Formula; Space group; System; Functional; Average volume per atom [Å^3/atom]
Zn7S5SeTe; #160; -; Stillinger-Weber (force field); 21.7
ZrNbCN; Pmma; +0.5% biaxial strain in the (001) plane; TM; 11.7
CaFeRhP2; #5; -; PET-OMat-S (machine-learned potential); 15.3
FePSe; P21/c; -1.5% uniaxial strain along [001]; HSE06; 14.0
LiYRhSb; F-43m; -; PBEsol; 17.7
HfZr2O; C2; at 9 GPa; CHGNet 0.3.0 (machine-learned potential); 16.9
Ca2LaRuO6; #2; -; PBEsol; 13.7
Y5ScNi2Zn4; #12; +3% biaxial strain in the (001) plane; PBEsol; 20.8